| formula | symmetry | functional | volume per atom [A^3/atom] |
|---|---|---|---|
| InNb₃O₉ | No. 11 | r²SCAN | 12 |